| Formula | Space group | System | Theory | Volume per atom [Å^3/atom] |
|---|---|---|---|---|
| Si7C | Pmm2 | [100] axis strained uniaxially by -1.6% | PET-MAD-S 1.6 (machine-learned potential) | 17.1 |